Calculated properties

r2SCAN+rVV10 run on free-standing α-PbO2-type (Pbcn) TiO2(001) slab with 6 cation layers, indexed on a 4.5 × 5.5 × 4.9 Å cell, 2×1 cell, with 5 H2O taken up on each face per 50 Å² cell (remark: not checked against measurements) finished: change from the bulk in the spacing between cation layers 1 and 2 (counted from the surface, mean of both faces) = 0.2 %, change from the bulk in the spacing between cation layers 2 and 3 (counted from the surface, mean of both faces) = 0.3 %, change from the bulk in the spacing between cation layers 3 and 4 (counted from the surface, mean of both faces) = -0.3 %
r2SCAN+rVV10 run on freestanding Hf0.5Zr0.5O2 membrane with (112) faces and 8 cation layers, derived from the tetragonal P42/nmc polymorph, indexed on a 3.6 × 3.6 × 5.2 Å cell, Hf and Zr in alternate planes, with 3 HF taken up on each face per 37 Å² cell (remark: not checked against measurements; it may have no barrier to the lower form; only metastable) finished: change from the bulk in the spacing between cation layers 1 and 2 (counted from the surface, mean of both faces) = -9.4 %, change from the bulk in the spacing between cation layers 2 and 3 (counted from the surface, mean of both faces) = 3.6 %, change from the bulk in the spacing between cation layers 3 and 4 (counted from the surface, mean of both faces) = 4.5 %, change from the bulk in the spacing between cation layers 4 and 5 (counted from the surface, mean of both faces) = -4.6 %
r2SCAN+rVV10 run on a free-standing (112) film of 8 cation layers cut from tetragonal (P42/nmc) ZrO2, indexed on a 3.6 × 3.6 × 5.2 Å cell, in-plane lattice relaxed, with areas as cut, bare (remark: this method missed its lab check; the film left that phase as it relaxed, and what it became depends on the search) finished: change from the bulk in the spacing between cation layers 1 and 2 (counted from the surface, mean of both faces) = -1.4 %, change from the bulk in the spacing between cation layers 2 and 3 (counted from the surface, mean of both faces) = 8.2 %, change from the bulk in the spacing between cation layers 3 and 4 (counted from the surface, mean of both faces) = 10.2 %, change from the bulk in the spacing between cation layers 4 and 5 (counted from the surface, mean of both faces) = 7.5 %